DFT results

Q: What does DFT-PBEsol give for a kink in a step parallel to the [-111] direction on the (211) facet of Mo [#229] (unreconstructed, from the vicinal (15 5 8) surface with kinks 8.1 Å apart and terraces 10.6 Å wide, for the Mo atom with 11 neighbours within 3.25 Å)?
A: The outward displacement from the bulk site (normal to the vicinal surface) is -0.04 Å, the mean change in its bond lengths from the bulk is -1.1 % and the centre of its occupied d states (relative to the Fermi level) is -2.36 eV.

Task: estimate the DFT (r2SCAN) result for a (100)-oriented PdCu3 surface [#221] (L12 structure, 18.4 Å slab, relaxed in the 1×1 cell, cut between atomic planes 1.84 Å apart, with Cu outermost on one side and Cu and Pd on the other, on the side cut with Cu outermost, for the Pd atom 1.78 Å below the outermost atom).
Answer: outward displacement from the bulk site 0.03 Å, lateral displacement from the bulk site 0.00 Å, Bader charge -0.37 e and shortest Pd-Cu distance 2.556 Å

Q: What does DFT (r2SCAN) give for a (111)-oriented AlIr surface [#221] (15.5 Å slab, relaxed in the 1×1 cell, cut between atomic planes 0.86 Å apart, with Al outermost on one side and Ir on the other, on the side cut with Al outermost, for the Al atom 1.45 Å below the outermost atom) (remark: r2SCAN probably overstates the clean faces' magnetism)?
A: The outward displacement from the bulk site is 0.20 Å, the lateral displacement from the bulk site is 0.00 Å, the Bader charge is 2.12 e and the shortest Al-Ir distance is 2.51 Å.

Q: What does DFT-PBEsol give for the step running along [0-11] that results from misorientation towards (100) on the (211) surface of W [#229] (unreconstructed, one layer high, from the vicinal (311) surface with terraces 7.3 Å wide, for the W atom with 13 neighbours within 3.28 Å)?
A: The outward displacement from the bulk site (normal to the vicinal surface) is 0.03 Å, the mean change in its bond lengths from the bulk is -0.6 % and the centre of its occupied d states (relative to the Fermi level) is -3.03 eV.